DFT results

Crystal & System & Method & Remark & Lowest segregation energy, referenced to a substitutional site in bulk NiSi (negative values favour segregation) [eV] \\
\hline
substitutional Co on Si sites at the (101) twin boundary of MnP-type NiSi & one solute per 1.01 nm² of boundary area & r2SCAN & not checked against measurements; the solute relaxes over 1 Å off that site & -0.07 \\